clean Al(111), ordered monolayer of the carboxylic acid C7H5F9O2 (R-COOH → RCOO* + ½ H2, R = 1H,1H,2H,2H-perfluorohexyl), 3.63 molecules/nm², 1 per cell | BEEF-vdW on rev-vdW-DF2 geometries (remark: not checked against measurements) | work function of the uncoated surface: 4.29 eV
clean Ir(111), ordered monolayer of the thiol C10H5F17S (R-SH → RS* + ½ H2, R = 1H,1H,2H,2H-perfluorodecyl), 2.24 molecules/nm², 1 per cell | optB88-vdW on rev-vdW-DF2 geometries (remark: not checked against measurements; noisy by about 0.05 eV) | work function of the uncoated surface: 5.77 eV
bare RuO2(110) surface, ordered monolayer of the thiol C18H38S (R-SH → RS* + H*, R = octadecyl, H* on a surface anion), 2.55 molecules/nm², 1 per cell | rev-vdW-DF2 (remark: not checked against measurements; r2SCAN+rVV10's magnetism here may be an artefact) | work function of the uncoated surface: 5.67 eV
theta-TaN(0001) terminated by Ta, ordered monolayer of the carboxylic acid C19H38O2 (R-COOH → RCOO* + ½ H2, R = octadecyl), 4.48 molecules/nm², 1 per cell | BEEF-vdW on rev-vdW-DF2 geometries (remark: not checked against measurements) | work function of the uncoated surface: 5.26 eV
clean Ru(0001), ordered monolayer of the alcohol C10H5F17O (R-OH → RO* + ½ H2, R = 1H,1H,2H,2H-perfluorodecyl), 2.27 molecules/nm², 1 per cell | optB88-vdW on rev-vdW-DF2 geometries (remark: not checked against measurements; noisy by about 0.05 eV) | work function of the uncoated surface: 5.32 eV
clean Ta(110), ordered monolayer of the thiol C12H10S (R-SH → RS* + ½ H2, R = biphenyl-4-yl), 3.72 molecules/nm², 2 per cell | BEEF-vdW on rev-vdW-DF2 geometries (remark: not checked against measurements) | work function of the uncoated surface: 5.00 eV
clean tetragonal W2N(001) with the β-Mo2N structure, ordered monolayer of the amine C18H39N (R-NH2 → RNH2*, R = octadecyl), 3.64 molecules/nm², 2 per cell | rev-vdW-DF2 (remark: not checked against measurements) | work function of the uncoated surface: 4.23 eV
clean Pt(111), ordered monolayer of the alkyne C14H26 (R-C≡CH → RCC* + ½ H2, R = dodecyl), 4.28 molecules/nm², 2 per cell | optB88-vdW on rev-vdW-DF2 geometries (remark: not checked against measurements; noisy by about 0.05 eV) | work function of the uncoated surface: 6.00 eV
clean Re(0001), ordered monolayer of the amine C6H7N (R-NH2 → RNH2*, R = phenyl), 4.36 molecules/nm², 2 per cell | BEEF-vdW on rev-vdW-DF2 geometries (remark: not checked against measurements) | work function of the uncoated surface: 5.23 eV
bare Nb(110), ordered monolayer of the carboxylic acid C5H10O2 (R-COOH → RCOO* + ½ H2, R = butyl), 5.21 molecules per nm², 2 per cell | rev-vdW-DF2 (remark: not checked against measurements) | work function of the uncoated surface: 4.69 eV
bare Cu(110), ordered monolayer of the phosphonic acid C12H27O3P (R-PO(OH)2 → RPO3H* + ½ H2, R = dodecyl), 3.19 molecules per nm², 2 per cell | optB88-vdW on rev-vdW-DF2 geometries (remark: not checked against measurements; noisy by about 0.05 eV) | work function of the uncoated surface: 4.78 eV
bare CoSi2(111), ending in a Si-Co-Si trilayer, ordered monolayer of the amine C6H7N (R-NH2 → RNH2*, R = phenyl), 3.28 molecules per nm², 2 per cell | rev-vdW-DF2 (remark: not checked against measurements) | work function of the uncoated surface: 5.32 eV